[transition-state theory on optB88-vdW//r2SCAN+rVV10] Cu native-oxide surrogate, Cu2O(100) with 5.6 bridging OH per square nanometer, bis(acetylacetonato)dicarbonylruthenium adsorbed, surface cell area 1.43 nm², p = 10 Pa (remark: not checked against measurements): log10 of the equilibrium fractional coverage by the intact molecule, ignoring reactions (250 °C) = -5.0
[r2SCAN+rVV10] amorphous HfO2 with 6.7 OH per nm², reaction Hf(NEtMe)4 → HfC12H32N4(H)* (in which the surface's O-H bond parts, with what it took from the surface in brackets; Hf(NEtMe)4 = tetrakis(ethylmethylamido)hafnium) at a full inhibitor layer of acetylacetone (enol) (bound by Hacac + OH* → C5H7O2* + H2O; 3.3 per nm²), 1.19 nm² cell (remark: not checked against measurements; crowded by its periodic images; one patch of a glass that a learned potential made): activation barrier (from the adsorbed state) = 1.36 eV